Calculated properties

r²SCAN gives Br2GaI (space group P63/mmc) (under biaxial strain of -1% in the (11-20) plane) an a of 4.676 Å, a unit-cell parameter c of 17.07 Å, a density ρ of 3.599 g/cm3, an average nearest-neighbour interatomic distance of 2.824 Å, a shortest bond length from Ga to its first coordination sphere of 3.126 Å and a d_max from Ga to its first coordination shell of 3.134 Å.